With LAK with a full core hole on r²SCAN geometries, we obtain for an O atom (of a hydroxyl; neighbours Zn at 2.07 Å (which has 4 O), In at 2.13 Å (6 O), In at 2.19 Å (5 O); H at 0.998 Å; 1.0 Å from the defect) at interstitial H (charge +1; as a hydroxyl; nearest metals Zn at 2.4 Å, Zn at 2.4 Å, In at 2.5 Å, In at 2.6 Å and Ga at 2.7 Å) in amorphous In-Ga-Zn oxide (In:Ga:Zn = 2:1:2) (remark: such values missed their lab check; a learned potential made the glass) an E_onset(with defect) − E_onset(without defect) for the same atom's O K-edge absorption of 2.31 eV and an O K-edge NEXAFS centroid shift referenced to the same atom without the defect of 1.43 eV.
Calculations on an O atom (neighbours Ga at 1.85 Å (which has 4 O), Ga at 1.89 Å (4 O), Ga at 2.05 Å (5 O); 2.8 Å from the defect) at an O vacancy (charge +2; the missing O was bonded to 1 In and 2 Ga; nearest metals In at 2.1 Å, Ga at 2.2 Å, Ga at 2.4 Å, Ga at 3.0 Å and Ga at 3.7 Å) in amorphous indium-gallium oxide (1:2 In:Ga) with r²SCAN with half a core hole (remark: such values missed their lab check; a learned potential made the glass; includes a lasting rearrangement of the glass) yield an E_onset(with defect) − E_onset(without defect) for the same atom's O K-edge absorption of 0.46 eV and an O K-edge NEXAFS centroid shift referenced to the same atom without the defect of 0.17 eV.